Calculated properties

HSE06 run on N-incorporated SiO2 on the polar surfaces of 4H-SiC, C atom (bonded to 1 C at 1.67 Å and 3 Si at 1.89 to 1.92 Å; 0.0 Å from the defect's centre; at the interface at the Si face (0001) of 4H-SiC) at a C dangling bond (backed by three Si, a C adatom over a second-layer C) (charge +1; at the interface at the Si face (0001) of 4H-SiC) in a stack (remark: one small model of the interface) finished: ground-state IAO charge of C = -0.65 e